formula; symmetry; functional; zero-frequency electronic refractive index; optical permittivity ε_opt; optical constant n at 589 nm; Δn(λ → ∞); Δn at 589 nm; Abbe number V_d
tetragonal Sr4PbSe5; I4/m; r²SCAN+rVV10 shifted to the HSE06 gap; 2.46; 6.05; 2.71; 0.160; 0.406; 4.6